Computed values

Task: estimate the r2SCAN result for HfCo2Ni2Al3 (P-4m2).
Answer: electronic density of states near the Fermi level (within about 0.2 eV) 0.733 states/eV per atom